First-principles data

We ran LAK ΔSCF on r²SCAN geometries on a Ta atom (bonded to 5 N at 2.06 to 2.38 Å; 2.1 Å from the defect's centre; in the electrode's outer plane) at an O vacancy (1.9 Å into the monoclinic HfO2(001) from the electrode's outer plane) in a stack of TaN(001)/m-HfO2(001)/TaN(001) stack (remark: atoms' shifts narrowly missed their lab check; one small model of the interface; the stack has a lower, rebuilt form; atoms move off their sites) and found that its defect-induced shift in the Ta 4f binding energy of the same atom is -0.24 eV. When polar orthorhombic HfO2 (space group Pca2_1) with 9.38% of the cations replaced by Sc and 9.38% by P (stress-free, one quasi-random Hf26Sc3P3O64 cell, lowest unconstrained path found for polarization reversal in 32 formula units) is calculated with HSE06 on r²SCAN+rVV10 geometries (remark: not checked against measurements; the saddle is unconfirmed; may be too low), the polarization reversal barrier is 82.0 meV per formula unit. When the band of the antisymmetric deformation of CH3 bonded to N (the lower in wavenumber of 2 such; 2 modes per cell) at the reacting site before the step SiMe3* → SiMe2* + Me* (earlier: SiMe3(NMe2) dissociates at its bond to NMe2) on bare Ru(0001) (1.0 nm² cell) is calculated with rev-vdW-DF2 (remark: not checked against measurements), the infrared intensity per cell for polarization perpendicular to the surface is 0.0 km/mol. We ran DFT-HSE06 on polar o-Hf0.75Zr0.25O2 with 6.25% of the cations replaced by Gd and 1.56% of the O sites left vacant as compensation (stress-free, one quasi-random Hf23Zr7Gd2O63 cell) and found that its mean static dielectric constant at fixed strain is 22.0, its static k value along the long a-axis at fixed strain is 19.1, its εb at fixed strain (static) is 23.2 and its static dielectric constant along the polar c axis at fixed strain is 23.5. When bond scission in SiCl4* yielding SiCl3* + Cl* on Si-terminated CoSi2(111) after adsorption of an additional 16.1 Si atoms nm⁻² (1.12 nm² cell) is calculated with harmonic transition-state theory on optB88-vdW//rev-vdW-DF2 (remark: the same calculation in rev-vdW-DF2 missed its lab check on clean surfaces' barriers; may be too fast, as any rise to the separated fragments isn't counted), the log10 of the forward rate coefficient in s⁻¹ at 200 °C is 4.3, the log10 of the forward rate coefficient in s⁻¹ at 300 °C is 5.7, the log10 of the forward rate coefficient in s⁻¹ at 400 °C is 6.7 and the log10 of the reaction probability per incident gas molecule at 300 °C is -6.2. We ran HSE06-D3(BJ)//r²SCAN+rVV10 with a ωB97M-V cluster correction on the etch step (*O)SiF3 + HF(g) + HF(g) → *OH + HF(g) + SiF4(g) (HF breaking the last Si-O back bond, with a second HF as the proton's relay; once the site has reacted with 2 HF) on amorphous SiO2 with a free OH density of 1.4 nm⁻² (at the Si that starts bonded to F at 1.56, F at 1.57, F at 1.58 and O at 1.59 Å, whose 1.59 Å bond breaks, 1.45 nm² cell) (remark: not checked against measurements; one patch of a glass that a learned potential made; one site of one small amorphous model; the surface is metastable, as it has a lower form) and found that its E_coads (both molecules before reaction, negative when bound) is -1.21 eV, its energy of the separated products relative to the separated reactants is 0.01 eV, its energy of reaction from infinitely separated reactants to surface-bound products prior to desorption is -0.94 eV and its E(both gaseous products desorbed) − E(both adsorbed) is 0.96 eV. When Be on Si's site in 3C-SiC [F-43m] (3C polytype, charge 0, spin 1, about C2v symmetry) is calculated with PBEsol on HSE06 geometries, the total net spin on beryllium atoms is 0.11 electrons, the total net spin on carbon atoms is 1.73 electrons and the total net spin on silicon atoms is 0.16 electrons. We ran HSE06 on r²SCAN geometries on an O atom (bonded to 2 In and 2 Ga; to 1 In and 2 Ga without the defect; 3.63 Å from the defect) at interstitial H (charge -1; as a hydroxyl; nearest metals In at 2.3 Å, Ga at 2.5 Å, Ga at 2.6 Å, Ga at 2.7 Å and Zn at 3.0 Å) in amorphous In-Ga-Zn oxide (In:Ga:Zn = 2:3:1) (remark: such values missed their lab check; a learned potential made the glass; metals trap two of the electrons, and in HSE06 such forms are almost never as stable as charge +1; includes a lasting rearrangement of the glass) and found that its ¹⁷O C_Q is 2.90 MHz. We ran DD-r²SCAN on carbon substituting for oxygen in hexagonal lanthanum oxide [P-3m1, #164] (net spin 1 μB at charge +5 and 0 μB at charge +4, in a metastable form at charge +5) (remark: it has rearranged away from the named sites; one charge is never the lowest (negative U); an unsure charge correction; the host also self-traps holes; such barriers missed their lab check, and real ones can be far lower) and found that its hole capture barrier Eb (classical, CCD, initial charge state q = +4) is 0.03 eV and its Marcus barrier for valence-band hole capture by the +4 charge state is 0.04 eV. When an In atom (bonded to 6 O; 2.79 Å from the defect) at an O vacancy holding two H (charge +2; as one H on metal and a hydroxyl; the missing O was bonded to 2 Ga and 1 Zn; nearest metals Ga at 1.6 Å, Zn at 2.7 Å, Ga at 2.8 Å, Ga at 2.8 Å and Ga at 3.1 Å) in amorphous mixed oxide of indium, gallium and zinc in the atomic proportions 1:2:1 is calculated with LAK on r²SCAN geometries (remark: such values missed their lab check, which had only other elements; a learned potential made the glass), the QCC C_Q for In-115 is -201 MHz. When a Si atom (bonded to H and 3 N) of intact adsorbed SiH(NMe2)3 on bare (110)-oriented tungsten surface (coverage 0.88 per nm²) is calculated with r²SCAN ΔSCF on r²SCAN+rVV10 geometries (remark: its lab check passed, but had no case like this; at best metastable, as a reacted form is lower), the BE(Si 2p3/2) relative to the Fermi edge with single-line experimental calibration is 101.56 eV. When chromium substituting for silicon in palladium silicide [P-62m, #189] (the lowest of the inequivalent sites) is calculated with optB86b-vdW on r²SCAN geometries (remark: not checked against measurements), the dissolution energy of Cr with elemental bulk Cr and Si as reference states is 2.54 eV.